Computed values

Calculations on FePtPd2Ni12 (Pmm2) with PBEsol yield a density of states within about 0.4 eV of the Fermi level of 1.412 states/eV per atom, a spin polarisation near the Fermi level of -61.67 % and a largest spin moment on one atom of 2.873 μB.
Calculations on neutral Y_Au (next to 6 Au and 8 Y) in Y4Au5In (P4/mmm, no. 123) (40-atom supercell) with PBEsol (remark: doubtful: the average over energy may be far from the value at the Fermi level itself, and can even change the other way) yield a density of states within about 0.4 eV of the Fermi level of 0.707 states/eV per atom.
Calculations on Bi_Mo in Mo2GaC MAX phase (P6_3/mmc, no. 194) (1 out of 16) with PET-MAD-S 1.6 (machine-learned potential) yield a substitution energy of 3.69 eV.
With r2SCAN, we obtain for MgCu2SnTe4 (P-42m) a lattice constant a of 6.221 Å and a lattice constant c of 6.196 Å.
With PBEsol, we obtain for a PdAu6In2(100) slab (C2/m, no. 12) (8.9-Å-thick slab) a work function of 4.59 eV.
With PBEsol, we obtain for a (10-10)-oriented film of Mn3Cu4Ge2 (ca. 12 Å thick, in the ordered crystal's own setting, outermost Cu sites occupied by Pd) a density of states within about 0.2 eV of the Fermi level of 0.522 states/eV per atom, a spin polarisation near the Fermi level of -8.84 % and a largest spin moment on one atom of 3.406 μB.
With PBEsol, we obtain for Zr2Si2TeSe (P4mm) a density of states within about 0.4 eV of the Fermi level of 0.179 states/eV per atom, a shear modulus (Hill average) of 65.44 GPa, a Young's modulus (Hill average) of 156.9 GPa, an elastic constant C11 of 219.2 GPa, an elastic constant C12 of 56.35 GPa and an elastic constant C13 of 58.84 GPa.
Calculations on neutral Fe_Co (site 2 of 2) in Fe4Co3 (I4/mmm, no. 139) (35-atom supercell) with PBEsol yield a mean outward shift of the defect site's first shell of neighbours of 0.000 Å and a largest shift of a host atom of 0.004 Å.
Calculations on an AgTl2CrCl6(010) slab (C2/m, no. 12) (6.9-Å-thick slab) with PET-OMat-S (machine-learned potential) yield a surface energy of 0.14 J/m².
Calculations on CaNbPd6 (P4/mmm, no. 123) with r2SCAN yield a lattice constant a of 4.002 Å and a lattice constant c of 8.052 Å.
Calculations on Ga_Sn in CaMn2SnO6 (R3, no. 146) (1 out of 4) with PBEsol yield a substitution energy of -0.62 eV.
With HSE06, we obtain for α-VIr (remark: doubtful: it includes the strain energy of another functional's geometry) a formation energy of -0.72 eV per atom.
Calculations on LuCl2Br (C2/m, no. 12) with r2SCAN+D3(BJ) yield a formation energy of -2.50 eV per atom.
With MS1, we obtain for Nb_Hf in Hf2Zr3Sb3 (P6_3/mcm, no. 193) (1 out of 8) (remark: doubtful: it includes the strain energy of another functional's geometry) a substitution energy of 0.29 eV.
With LDA, we obtain for In_B in Ga3BP4 (Amm2, no. 38) (1 out of 4) a calculated widest gap near the Fermi level of 1.071 eV and a calculated gap between filled and empty levels of 1.071 eV.
Calculations on N_C in Ta3ZnC2 (P6_3/mmc, no. 194) (1 out of 16) with r2SCAN+SOC yield a density of states within about 0.4 eV of the Fermi level of 0.387 states/eV per atom.